Calculated properties

We ran DFT-r2SCAN on Pb2ZrHfO6 (space group Pmm2) (-1% biaxial strain in the (001) plane) and found that its E_strained − E_unstrained is 2.318 meV/atom and its ⟨σ_∥⟩ (tension positive) is -2.411 GPa.

We ran PET-OMAD-S (machine-learned potential) on V10Sn3Si3 (space group P-62m) (-2.4% biaxial strain in the (10-10) plane) and found that its E_strained − E_unstrained is 14.55 meV/atom and its ⟨σ_∥⟩ (tension positive) is -6.759 GPa.

When Cd7Si (space group P4/mmm, #123) (-0.5% strain applied along the [001] axis) is calculated with DFT-PBEsol (remark: doubtful: the k-mesh, or the interpolation on it, may be too coarse), the E_strained − E_unstrained is 0.160 meV/atom.

When MnCdTe2 (space group Pmmm, #47) ([010], [100] shear strain component = +2.4%) is calculated with CHGNet 0.3.0 (machine-learned potential), the E_strained − E_unstrained is 0.486 meV/atom and the shear stress τ is 0.246 GPa.

We ran RPBE on VTa3N4O4 (space group Cm, #8) (+3% strain applied along the [010] axis) and found that its E_strained − E_unstrained is 9.400 meV/atom and its axial stress under uniaxial loading (tensile positive) is 7.535 GPa.

We ran CHGNet 0.3.0 (machine-learned potential) on AlGaN2 (space group P3m1, #156) ((0001) biaxial strain, ε = +1.5%) and found that its E_strained − E_unstrained is 4.594 meV/atom and its ⟨σ_∥⟩ (tension positive) is 4.250 GPa.

When B1 YN (-1.6% strain applied along the [110] axis) is calculated with PET-OMat-S+D3(BJ) (machine-learned potential), the E_strained − E_unstrained is 3.560 meV/atom and the axial stress under uniaxial loading (tensile positive) is -4.939 GPa.

We ran GFN1-xTB (tight binding) on CdPb3SeTe3 (space group Amm2, #38) ([010], [100] shear strain component = +2.4%) and found that its E_strained − E_unstrained is 0.690 meV/atom and its shear stress τ is 0.321 GPa.